{"formula": "hydroxylated (10-10) surface of wurtzite ZnO (3.0 terminal OH/nm², 3.0 bridging OH/nm², 3.0 H2O/nm²)", "case": "band of the O-H stretch of hydrogen-bonded OH bonded to three Zn (4 modes per cell), supercell cross-section 1.3 nm²", "xc": "r2SCAN+rVV10", "remark": "such values missed their lab check in r2SCAN+rVV10; rough for a hydrogen-bonded group", "anharmonic wavenumber estimated from a Morse potential [cm^-1]": 2880}